Calculated properties

With r2SCAN meta-GGA, we obtain for the (001) surface of scheelite-type SrMoO4 [I41/a] (remark: on (001), next to Mo and O) a r2SCAN dissociative adsorption energy of H$_2$ (adjacent fragments) of 0.84 eV.

Calculations on the (100) face of Ca$_4$Al$_2$N (calcium aluminum nitride) [Cmmm] with r2SCAN meta-GGA (remark: on (100), next to Ca and N) yield a r2SCAN dissociative adsorption energy of H$_2$ (adjacent fragments) of -0.97 eV.